First-principles data

* GaIrTa [P-6m2]: DFT (r2SCAN) elastic stiffness constant C11 447 GPa, elastic stiffness constant C12 221 GPa, elastic stiffness constant C13 97.4 GPa, elastic stiffness constant C33 485 GPa, elastic stiffness constant C44 79.1 GPa
* Bi₉Si₆O₂₆ [P1]: DFT (r2SCAN) μ_0M_s 0.020 T
* C₁₂H₁₆OSe₂ [P-1]: r2SCAN+rVV10 Se 4p orbital occupancy per atom 4.0, mean energy of the filled selenium 4p states measured from the valence band edge -1.96 eV
* Li2MgVF6 [R3]: r2SCAN+U ΔE to next VB (same spin) 0.00 eV
* Rh₂TaTe₆ [C2/m]: r2SCAN+rVV10 mean Bader charge on rhodium atoms -0.18 e, mean Bader charge on tantalum atoms 1.29 e, mean Bader charge on tellurium atoms -0.16 e
* TiPb₂CsCl₈ [P-1]: r2SCAN+U+rVV10 electron effective mass along the a axis 1.5 mₑ, conduction-band effective mass at 12° to the b direction 24 mₑ, effective mass of electrons at an angle of 12° to the normal of the ab plane 44 mₑ
* C₁₁H₁₁Br₂N₂Sb [P2₁/m]: r2SCAN with spin–orbit coupling valence-band spin splitting 0.00 meV, linear-in-k valence-band spin-splitting parameter 0.00 eV Å, conduction-band spin splitting Δ_c 0.00 meV, conduction-band spin-splitting coefficient α 0.00 eV Å
* AmBrCl₂ [Pm]: r2SCAN+rVV10 d_NN(Am–Cl) 2.84 Å, d_NN(Am–Br) 2.99 Å